r2SCAN+U gives Hf2VO6 (P42/mnm) a mean atomic volume of 12 A^3/atom.

r2SCAN+U predicts that Ir$_{2}$NiO$_{5}$ (#36) has a mean atomic volume of 10 A^3/atom.

DFT-r2SCAN gives Ti$_{2}$GeN (#194) a mean atomic volume of 13 A^3/atom.

r2SCAN+U predicts that CoScZrO5 (P4mm) has a mean atomic volume of 14 A^3/atom.

r2SCAN+U gives V$_{10}$BaO$_{17}$ (#15) a mean atomic volume of 11 A^3/atom.

r2SCAN+rVV10 gives MoSbS$_{4}$ (#14) a mean atomic volume of 23 A^3/atom.

DFT-r2SCAN gives ReGa$_{2}$FePr$_{2}$Sr$_{2}$O$_{12}$ (#15) a mean atomic volume of 12 A^3/atom.

DFT-r2SCAN predicts that BeSrO$_{2}$ (#122) has a mean atomic volume of 11 A^3/atom.

DFT-r2SCAN predicts that GaAu$_{3}$BaS$_{4}$ (#12) has a mean atomic volume of 26 A^3/atom.

DFT-r2SCAN gives Cu2TaO4 (P21/c) a mean atomic volume of 14 A^3/atom.

r2SCAN+U gives RbAgFeF6 (Cccm) a mean atomic volume of 16 A^3/atom.

DFT-r2SCAN gives terbium(III) hydride (#59) a mean atomic volume of 9 A^3/atom.

HSEsol gives Mn$_{2}$MgNa$_{2}$P$_{2}$F$_{2}$ (#139) a mean atomic volume of 15 A^3/atom.

r2SCAN+rVV10 gives CoMgS$_{2}$ (#33) a mean atomic volume of 20 A^3/atom.

DFT-r2SCAN gives BiGaO$_{5}$C (#62) a mean atomic volume of 12 A^3/atom.

DFT-PBEsol gives ScCo2Be2 (I4/mmm) a mean atomic volume of 12 A^3/atom.

r2SCAN+rVV10 gives Ru2InSb5 (Pc) a mean atomic volume of 23 A^3/atom.

DFT-r2SCAN gives Al$_{3}$Be$_{7}$Co$_{6}$ (#123) a mean atomic volume of 9 A^3/atom.

DFT-r2SCAN gives PaNi (P21/m) a mean atomic volume of 17 A^3/atom.

DFT-r2SCAN gives RuFeVSi (#216) a mean atomic volume of 12 A^3/atom.

DFT-r2SCAN predicts that Mo$_{4}$Nb$_{4}$Sr$_{3}$Na$_{2}$K$_{3}$O$_{24}$ (#5) has a mean atomic volume of 12 A^3/atom.

DFT-PBEsol gives Al$_{6}$Ni$_{4}$Mn (#71) a mean atomic volume of 13 A^3/atom.

r2SCAN+rVV10 predicts that Yb$_{2}$La$_{2}$Te$_{5}$ (#62) has a mean atomic volume of 34 A^3/atom.

r2SCAN+rVV10 gives ZnSnS (P3) a mean atomic volume of 24 A^3/atom.